[HSE06] Ca2LaGa3HfSi2O14 (space group C2, #5): magnetic moment per atom = 0.00 μB per atom
[RPBE] CaCo2Pt10Sn3(114) surface (space group P4/mmm, #123): RPBE-calculated hydrogen adsorption energy ΔE_H* = -0.58 eV, energy of adsorption of OH (GGA-RPBE) = -0.04 eV, ΔE(*H) − ΔE(*OH) (GGA-RPBE) = -0.54 eV
[a fit to the RPA's screening (on r²SCAN's bands)] Ba2CdAs2 (space group Ibam): inverse screening length = 1.16 Å⁻¹
[r2SCAN] Ba3SrCaO(O2)4 (space group P4/nmm): E_form = -2.20 eV per atom
[r2SCAN] Ni8GaAl (space group P63/mmc, #194): mass density = 8.60 g/cm3, energy relative to competing phases = 32 meV atom⁻¹, cohesive energy = 4.61 eV per atom, DOS at EF = 0.98 per eV per atom
[r2SCAN] Ni12Pd4B(111) surface (space group Im-3m, #229): surface energy per unit area = 1.90 J/m²
[r2SCAN] Hf6Ge11 (space group P1, #1): E_form = -0.48 eV per atom
[HSE06] PtW8O23 (space group P1, #1): magnetic moment per atom = 0.00 μB per atom